{"compound": "rhombohedral cobalt titanate", "space_group": "R-3", "method": "DFT-HSE06", "remark": "not the ground state", "net spin moment [μB/atom]": 0.00}